Simulation summary

1. BaZn2Si2O7 (Cmcm): r²SCAN computed bandgap 4.02 eV
2. ScY3O (Pm-3m): r²SCAN computed bandgap 0.00 eV
3. GaNdSrO4 (I4mm): an optimally tuned hybrid (remark: 4f levels left out) computed bandgap 5.69 eV
4. Bi2LaO4I (P4/mmm): HSE computed bandgap 1.98 eV
5. Ba2Cd(BO3)2 (C2/m): HSE computed bandgap 4.98 eV
6. CdBaAsF (P4/nmm): HSE computed bandgap 1.65 eV
7. TaRhSn (F-43m): r²SCAN computed bandgap 1.22 eV
8. Cd5Li2O5 (P3m1): HSE computed bandgap 0.00 eV